Calculations on Sn2Pb3Si3 (P3m1) with PBE (remark: doubtful) yield a DOS near E_F (about ±0.2 eV) of 0.330 states/eV per atom.

With PBE, we obtain for LiCu2Sn (10-10) (P63/mmc) (10.9 Å slab) a DOS near E_F (about ±0.2 eV) of 0.372 states/eV per atom.

With PBEsol, we obtain for FeNi2 (110) (Pmmm) (8.1 Å slab) a DOS near E_F (about ±0.2 eV) of 1.035 states/eV per atom, a spin polarisation of the electronic states near the Fermi level of -73.26 % and a maximum site-projected spin moment of 2.825 μB.

Calculations on rock salt niobium monocarbide (001) (9.0 Å slab) with PBEsol yield a DOS near E_F (about ±0.2 eV) of 0.393 states/eV per atom.

Calculations on a (110) slab of PdAl (around 9 angstroms thick, outermost aluminum swapped out for titanium) with PBEsol yield a DOS near E_F (about ±0.2 eV) of 0.745 states/eV per atom.

Calculations on L10 NiPt (110) (9.5 Å slab) with r²SCAN yield a DOS near E_F (about ±0.2 eV) of 1.063 states/eV per atom, a spin polarisation of the electronic states near the Fermi level of -64.80 % and a maximum site-projected spin moment of 0.985 μB.

With r²SCAN, we obtain for BaAu2PbO4 (010) (C2/m) (5.7 Å slab) a DOS near E_F (about ±0.2 eV) of 0.487 states/eV per atom.

Calculations on ZrTiS2 (110) (P4mm) (9.8 Å slab) with LDA yield a DOS near E_F (about ±0.2 eV) of 0.750 states/eV per atom.

Calculations on TaMo5 (010) (Cmmm) (6.7 Å slab) with PW91 (remark: doubtful) yield a DOS near E_F (about ±0.2 eV) of 1.094 states/eV per atom.

Calculations on a (001) slab of tungsten (around 8 angstroms thick, outermost tungsten swapped out for silver) with PBE+rVV10L yield a DOS near E_F (about ±0.2 eV) of 0.900 states/eV per atom.

Calculations on the (100) surface of SnPb2CGe2 (I-4m2) (6.2 Å film) with PBE yield a DOS near E_F (about ±0.2 eV) of 0.418 states/eV per atom.

With PBE, we obtain for FeB-type titanium monosilicide (100) (6.5 Å slab) (remark: doubtful) a DOS near E_F (about ±0.2 eV) of 0.554 states/eV per atom.

With PBEsol, we obtain for SrCu2O3 (100) (Cmmm) (9.8 Å slab) a DOS near E_F (about ±0.2 eV) of 0.643 states/eV per atom.

Calculations on the (001) surface of CoCu2 (I4/mmm) (5.5 Å film) with PBEsol yield a DOS near E_F (about ±0.2 eV) of 0.904 states/eV per atom, a spin polarisation of the electronic states near the Fermi level of -59.68 % and a maximum site-projected spin moment of 1.615 μB.

Calculations on Pt2Si3 (0001) (P63/mmc) (6.0 Å slab) with PBE (remark: doubtful) yield a DOS near E_F (about ±0.2 eV) of 0.364 states/eV per atom.

Calculations on CuZnO2 (P3m1) with PBE+U yield a DOS near E_F (about ±0.2 eV) of 0.557 states/eV per atom and a mean carrier speed at the Fermi energy of 2.582 10⁵ m/s.

Calculations on a sheet of Hf2P3I3 (Pm) (1 layer) with PBE+D3(BJ) (remark: doubtful: differences from other cells or methods may come from unequal k-meshes, smearings or other settings) yield a DOS near E_F (about ±0.2 eV) of 0.229 states/eV per atom.

Calculations on the (11-20) surface of WMoN2 (P3m1) (8.7 Å film) with PBEsol yield a DOS near E_F (about ±0.2 eV) of 0.562 states/eV per atom.

With PBE, we obtain for Ta2NbGe3Si3 (C2) a DOS near E_F (about ±0.2 eV) of 0.370 states/eV per atom.

Calculations on CoPd3Ni2 (100) (C2/m) (19.2 Å slab) with LDA yield a DOS near E_F (about ±0.2 eV) of 1.312 states/eV per atom, a spin polarisation of the electronic states near the Fermi level of -72.88 % and a maximum site-projected spin moment of 1.982 μB.

With PBEsol, we obtain for indium bismuthide (100) (P4/nmm) (9.9 Å slab) (remark: doubtful) a DOS near E_F (about ±0.2 eV) of 0.402 states/eV per atom.

With LDA, we obtain for ZrWC2 (11-20) (P-6m2) (4.6 Å slab) a DOS near E_F (about ±0.2 eV) of 0.711 states/eV per atom.

With MS2, we obtain for NiCu6 (C2/m) a DOS near E_F (about ±0.2 eV) of 0.440 states/eV per atom.

With PBE, we obtain for LaScH4 (11-20) (R-3m) (7.3 Å slab) a DOS near E_F (about ±0.2 eV) of 0.336 states/eV per atom.

With PBE+D3(BJ), we obtain for Si3C2Ge (100) (I-4m2) (4.9 Å slab) (remark: doubtful) a DOS near E_F (about ±0.2 eV) of 0.347 states/eV per atom.

Calculations on a (110) slab of rhodium aluminide (around 8 angstroms thick, outermost aluminum swapped out for titanium) with PW91 yield a DOS near E_F (about ±0.2 eV) of 0.815 states/eV per atom.

Calculations on the (0001) surface of heazlewoodite (trinickel disulfide) (7.1 Å slab) with r²SCAN yield a DOS near E_F (about ±0.2 eV) of 0.971 states/eV per atom.

With MS2, we obtain for TiPdSi2 (010) (Pmc21) (9.5 Å slab) a DOS near E_F (about ±0.2 eV) of 0.479 states/eV per atom.

With PBE, we obtain for the (100) surface of Ag2CuSn (Pmmn) (4.7 Å film) a DOS near E_F (about ±0.2 eV) of 0.518 states/eV per atom.

Calculations on Ir3Ni2 (100) (C2/m) (3.8 Å slab) with PBEsol yield a DOS near E_F (about ±0.2 eV) of 1.804 states/eV per atom.

Calculations on the (001) surface of rutile VO2 (P42/mnm) (5.4 Å film) with PBEsol yield a DOS near E_F (about ±0.2 eV) of 0.661 states/eV per atom.

Calculations on LiZn3 (P63/mmc) with PBEsol yield a DOS near E_F (about ±0.2 eV) of 0.243 states/eV per atom.